DFT results

amorphous ternary oxide containing indium and gallium in a mole ratio of 1 to 1, O atom (neighbours In at 2.04 Å (which has 6 O), In at 2.08 Å (7 O), In at 2.10 Å (3 O); 2.97 Å from the defect) at an O vacancy with one H 2.5 Å away (charge -1; as H on metal; the missing O was bonded to 3 In; the metals nearest to the vacant site are In at 1.6 Å, In at 1.9 Å, In at 2.2 Å, Ga at 3.2 Å and In at 3.5 Å)
functional: r2SCAN
remark: such values missed their lab check; a learned potential made the glass; metals trap two of the electrons, and in HSE06 such forms are almost never as stable as charge +1
¹⁷O quadrupolar coupling constant C_Q: 4.24 MHz
electric field gradient asymmetry parameter: 0.35